Simulation summary

We ran DFT (PBEsol) on GaO<sub>3</sub>Sc (R-3) and found that its mean surface energy of the equilibrium morphology is 1.25 J/m², its proportion of the equilibrium particle surface occupied by the dominant facet type is 31 %, its flatness of the equilibrium crystal habit is 1.16, its elongation of the Wulff polyhedron is 1, its sphericity of the equilibrium crystal shape is 0.95 and its formation energy E<sub>f</sub> of 5 nm NPs is -2.635 eV/atom.

When ordered Sn<sub>0.875</sub>Ge<sub>1.125</sub>O<sub>3</sub> (R3) is calculated with r2SCAN meta-GGA, the E is 64 GPa.

When Ca<sub>6</sub>O<sub>8</sub>Sn(211) surface (Fm-3m) is calculated with r2SCAN meta-GGA, the ΔE<sub>ads</sub> of undissociated H<sub>2</sub> at the r²SCAN level is -0.23 eV.

When FeGe<sub>2</sub>NiO<sub>12</sub>Sr<sub>4</sub> (P4/mmm) is calculated with r2SCAN meta-GGA, the G is 117 GPa and the E is 287 GPa.

When the (001) surface of Ti2Ir3Al (C2/m) is calculated with r2SCAN meta-GGA, the surface energy σ is 2.35 J/m².

We ran r²SCAN+rVV10 on Rb12Cu4ZnNb6Te24 (C2) and found that its theoretical density is 4.75 g cm⁻³, its energy relative to competing phases is 37 meV/atom, its cohesion energy is 3.50 eV/atom and its electronic DOS g(E<sub>F</sub>) is 0.22 per eV per atom.

When the (211) surface of B2 ScRu (Pm-3m) is calculated with r2SCAN meta-GGA, the surface energy σ is 2.18 J/m².

We ran RPA, on RPBE's structures on Cu3Au-type Pt<sub>3</sub>Sn(111) surface (sites: 2) and found that its E<sub>ads</sub>^RPA(CO) is -1.29 eV.

We ran r2SCAN meta-GGA on MgMoO<sub>6</sub>Pt (P312) and found that its incompressibility is 130 GPa.

When O<sub>6</sub>ReW (P4/mmm) is calculated with r2SCAN meta-GGA, the G is 137 GPa and the E is 350 GPa.

When B<sub>2</sub>EuO<sub>4</sub> (P2<sub>1</sub>/c) is calculated with r2SCAN meta-GGA, the theoretical density is 5.60 g cm⁻³, the energy relative to competing phases is -1 meV/atom and the cohesion energy is 6.58 eV/atom. Experimentally, B2EuO4 (Pbcn) has a density of 4.61 g/cm³.

We ran r2SCAN meta-GGA on the (10-10) surface of W2Mo2C3 (P63/mmc) and found that its workfunction is 4.93 eV.

We ran r2SCAN meta-GGA on KSc4O6 (P21/m) and found that its incompressibility is 82 GPa.

We ran r2SCAN meta-GGA on the (101) surface of BeAlCrO4 (P4122) (remark: may be polar) and found that its surface energy σ is 2.10 J/m².

When Cr<sub>2</sub>O<sub>8</sub>Ti (C2/m) is calculated with r²SCAN+rVV10, the E<sub>form</sub> is -2.16 eV/atom.

We ran r²SCAN+rVV10 on ordered Hg<sub>0.25</sub>Zn<sub>0.75</sub>O (P2<sub>1</sub>) and found that its net magnetization is 0.00 Bohr magnetons per atom.

When AsO<sub>2</sub>Tl (P2<sub>1</sub>/c) is calculated with r²SCAN+rVV10, the theoretical density is 7.23 g cm⁻³ and the cohesion energy is 3.95 eV/atom.

When Cr<sub>2</sub>MgO<sub>7</sub> (Pa-3) is calculated with HSE06 hybrid DFT, the calculated energy band gap is 3.78 eV.

We ran G0W0 with the Wannier-Mott model (from r²SCAN) on HfZrN2IBr (P21/m) (remark: with the binding by the Wannier-Mott model) and found that its calculated optical band gap (G0W0-BSE) is 3.05 eV.

When PdRu<sub>8</sub>Sb<sub>8</sub>Zn<sub>7</sub>(111) surface (Fm-3m) is calculated with r2SCAN meta-GGA (remark: on the Pd side of (111), next to Ru), the E<sub>ads</sub>(dissociated H<sub>2</sub>, adjacent fragments, r2SCAN) is -0.70 eV.

We ran r2SCAN meta-GGA on B<sub>4</sub>BaC<sub>4</sub>Gd (P4/mbm) and found that its incompressibility is 150 GPa.

We ran HSE06+MBD-FI (on r²SCAN+rVV10's structures) on portlandite (CaH<sub>2</sub>O<sub>2</sub>) (scheme: MBD-FI, parts: layers) and found that its HSE06+MBD-FI exfoliation energy is 34.8 meV/Å².

We ran r²SCAN+rVV10 on AgAl<sub>5</sub>S<sub>8</sub> (R-3m) and found that its incompressibility is 93 GPa.

When AsInSe<sub>4</sub>Zn<sub>4</sub> (R3m) is calculated with r²SCAN+rVV10, the theoretical density is 5.37 g cm⁻³, the energy relative to competing phases is 32 meV/atom and the cohesion energy is 3.02 eV/atom.

We ran r2SCAN meta-GGA on S<sub>4</sub>Tl<sub>2</sub>Zn<sub>3</sub> (C222) and found that its E<sub>form</sub> is -0.70 eV/atom.

When F<sub>6</sub>GaNaRb<sub>2</sub> (Fm-3m) is calculated with r2SCAN meta-GGA, the E<sub>form</sub> is -3.09 eV/atom.

When Cu<sub>2</sub>Mn<sub>4</sub>O<sub>15</sub>Ta<sub>4</sub> (R-3c) is calculated with r²SCAN+U, the largest atomic magnetic moment is 4.14 μB, the spontaneous magnetization is 0.00 T and the E(lowest non-FM order) − E(FM) is -22 meV per magnetic atom.

When TlV3O8 (P2/c) is calculated with HSE06 hybrid DFT, the calculated energy band gap is 2.02 eV.

When a neutral Cd monovacancy (V<sub>Cd</sub>) in Al<sub>2</sub>CdP<sub>4</sub>Si (Pmn2<sub>1</sub>) (Cd-rich growth conditions) is calculated with r2SCAN meta-GGA, the formation energy E<sub>f</sub> is 3.64 eV.

We ran r2SCAN meta-GGA on the (30-31) surface of BaPtAu4 (P-6m2) and found that its surface energy σ is 0.93 J/m².

When the (120) surface of Mg3CdS4 (Pmn21) is calculated with r²SCAN+rVV10, the surface energy σ is 0.68 J/m².

We ran r2SCAN meta-GGA on B<sub>2</sub>LaO<sub>6</sub>Y(01-12) surface (R-3) and found that its surface energy σ is 0.92 J/m².